{"compound": "Nb2VAu", "space_group": "P4/mmm, No. 123", "method": "MGGAC", "mean density of states in a window of roughly ±0.2 eV centred on E_F [states/eV per atom]": 0.876, "avg. Fermi velocity v_F [10⁵ m/s]": 3.897}